Computed values

Mo3AlC2 (P63/mmc) | r2SCAN+rVV10 | density of states within about 0.4 eV of the Fermi level 0.688 states/eV per atom
orthorhombic Co3Pd (#44) | GGA-PBEsol | longest distance from Pd to its first shell of neighbours 2.569 Å
trigonal AsAuIIn (#156) | PBE+D3(BJ) | density of states within about 0.2 eV of the Fermi level 0.537 states/eV per atom | mean Fermi velocity 4.760 10⁵ m/s
GaB2N2P (P3m1) | r2SCAN+D3(BJ) | lattice constant a 2.571 Å | lattice constant c 9.814 Å | density 4.445 g/cm³ | mean distance to the nearest neighbour 1.722 Å
orthorhombic AlAs3Ga2 (#44), +4.5% equibiaxial strain in (001) | AM05 (remark: doubtful: the gap is so narrow that the bands may be inverted) | mean electron effective mass 0.03 m_e
cubic FeNi2Pt (#216) | r²SCAN (remark: doubtful: it includes the strain energy of another functional's geometry) | formation energy 0.41 eV/atom
rhombohedral Ge3N8Si3 (#146), -1.2% equibiaxial strain in (0001) | HSE06@PBE | theoretical smallest direct gap 4.714 eV
orthorhombic Mo3ReS8 (#25), -1% equibiaxial strain in (010) | PBE+D3(BJ) | longest distance from Mo to its first shell of neighbours 2.431 Å | strain normal to the (010) plane 0.450 %